Simulation summary

We ran rev-vdW-DF2 on CO-precovered Mo(110) (10.7 CO per nm²) with adsorbed HCOO (1.12 nm² cell) and found that its net Bader charge on the adsorbate is -0.61 e, its work function change on adsorption is -0.30 eV and its highest harmonic wavenumber of the adsorbate is 3045 cm-1.

When Ru(dmpd)2 adsorbed on Ru(10-15) precovered with 5.9 NH per nm² (1.69 nm² cell, dmpd: 2,4-dimethylpentadienyl) is calculated with rev-vdW-DF2 (remark: the layer rearranges into a higher form than its reference, and a lower one may exist; the search may have missed a lower arrangement of the layer), the net Bader charge on the adsorbate is -0.81 e, the work function change on adsorption is -0.39 eV and the highest harmonic wavenumber of the adsorbate is 3091 cm-1.